Simulation summary

Rh3Co4Ni (space group Pm) / DFT (r2SCAN) / density of states within about 0.2 eV of the Fermi energy 0.953 states/eV per atom / spin polarisation near the Fermi level -50.37 % / highest spin moment of any atom 2.099 μ_B